Calculated properties

r2SCAN meta-GGA gives a (10-10) slab of AuCuSn₂ [P-3m1, trigonal] (3.7 Å film) an electronic DOS in a window of about ±0.2 eV centered on the Fermi energy of 0.612 states/eV per atom.
r2SCAN meta-GGA predicts that Mn₃Co₄Ga [I4/mmm, tetragonal] has an electronic DOS in a window of about ±0.2 eV centered on the Fermi energy of 0.690 states/eV per atom, a spin polarisation of the electronic states near the Fermi level of 60.85 % and a largest on-site spin moment of 3.175 μ_B.
r2SCAN meta-GGA predicts that a (010) slab of CoAu₅In₄ [Cm, monoclinic] (6.6 Å film) has an electronic DOS in a window of about ±0.2 eV centered on the Fermi energy of 0.394 states/eV per atom, a spin polarisation of the electronic states near the Fermi level of -3.72 % and a largest on-site spin moment of 1.974 μ_B.
HISS gives the (010) surface of La6CO5 [C2/m] (10.9 Å film) an electronic DOS in a window of about ±0.2 eV centered on the Fermi energy of 0.494 states/eV per atom.
HSE12s gives a (100) slab of FeCoPt₄Ni₂ [I4/mmm, tetragonal] (7.6 Å film) an electronic DOS in a window of about ±0.2 eV centered on the Fermi energy of 0.310 states/eV per atom, a spin polarisation of the electronic states near the Fermi level of -43.50 % and a largest on-site spin moment of 3.803 μ_B.
HSE06 hybrid DFT predicts that a (100) slab of CaAu₂GaAl [P4/nmm, tetragonal] (8.6 Å film) (remark: doubtful) has an electronic DOS in a window of about ±0.2 eV centered on the Fermi energy of 0.289 states/eV per atom.
HSE06 hybrid DFT predicts that a (100) slab of MgNi₂Si₂ (about 11 Å thick (on the ordered crystal's own axes)) has an electronic DOS in a window of about ±0.2 eV centered on the Fermi energy of 0.324 states/eV per atom.
r2SCAN+rVV10 gives the (110) surface of Co2ZnGe [P4/mmm] (8.0 Å film) an electronic DOS in a window of about ±0.2 eV centered on the Fermi energy of 0.756 states/eV per atom.
r2SCAN+SOC predicts that Mg₂LaAs₂ [P-3m1, trigonal] has an electronic DOS in a window of about ±0.2 eV centered on the Fermi energy of 0.360 states/eV per atom.
r2SCAN+D3(BJ) predicts that a (110) slab of Sc₅S₂ [C2/c, monoclinic] (11.0 Å film) has an electronic DOS in a window of about ±0.2 eV centered on the Fermi energy of 1.014 states/eV per atom.
MS1 predicts that a (010) slab of ordered Ga₀.₅Al₀.₅As₀.₅Sb₀.₅ [Cm, monoclinic] (13.3 Å film) has an electronic DOS in a window of about ±0.2 eV centered on the Fermi energy of 0.337 states/eV per atom.
DFT (PBEsol) predicts that a (100) slab of Ca₂Rh [I4/mcm, tetragonal] (10.4 Å film) has an electronic DOS in a window of about ±0.2 eV centered on the Fermi energy of 0.548 states/eV per atom.
rMS-RPBEl gives Cd2SSe [Pmmn] an electronic DOS in a window of about ±0.2 eV centered on the Fermi energy of 0.120 states/eV per atom.
HSE06 hybrid DFT predicts that a (110) slab of Ta₅Nb₄Pt (about 9 Å thick ({110} on the underlying cubic axes)) has an electronic DOS in a window of about ±0.2 eV centered on the Fermi energy of 0.728 states/eV per atom.
MS0 gives a (110) slab of Mg₃IrAu₂ [P4/mmm, tetragonal] (8.8 Å film) (remark: doubtful) an electronic DOS in a window of about ±0.2 eV centered on the Fermi energy of 0.441 states/eV per atom.
DFT-LDA predicts that a sheet of AgC2S2O6F6 [P-1] (1 layer) has an electronic DOS in a window of about ±0.2 eV centered on the Fermi energy of 0.129 states/eV per atom.
HSE06 hybrid DFT gives a (100) slab of LaZn₄ [Cmcm, orthorhombic] (9.4 Å film) an electronic DOS in a window of about ±0.2 eV centered on the Fermi energy of 0.514 states/eV per atom.
r2SCAN+SOC predicts that a (100) slab of Pt₃In [I4/mmm, tetragonal] (8.1 Å film) has an electronic DOS in a window of about ±0.2 eV centered on the Fermi energy of 0.786 states/eV per atom.
r2SCAN+SOC gives the (110) surface of Ta5W4Cu [P4/mmm] (4.5 Å film) an electronic DOS in a window of about ±0.2 eV centered on the Fermi energy of 1.087 states/eV per atom.
HSE06 hybrid DFT predicts that a (10-10) slab of Hf₂AlN MAX phase (13.7 Å film) has an electronic DOS in a window of about ±0.2 eV centered on the Fermi energy of 0.450 states/eV per atom.
MS-PBEl predicts that InGeTe2 [R-3m] has an electronic DOS in a window of about ±0.2 eV centered on the Fermi energy of 0.413 states/eV per atom and a mean carrier speed at the Fermi energy of 7.530 10⁵ m/s.
DFT (PBEsol) predicts that a (110) slab of ZrNi₅Al₄ [P4/mmm, tetragonal] (4.1 Å film) (remark: doubtful) has an electronic DOS in a window of about ±0.2 eV centered on the Fermi energy of 0.646 states/eV per atom.
r2SCAN meta-GGA gives the (110) surface of TaNi2Al [Fm-3m] (6.3 Å film) an electronic DOS in a window of about ±0.2 eV centered on the Fermi energy of 0.854 states/eV per atom.
HSE06 hybrid DFT predicts that the (110) surface of Y2Ni3 [Cmce] (6.6 Å film) has an electronic DOS in a window of about ±0.2 eV centered on the Fermi energy of 0.477 states/eV per atom.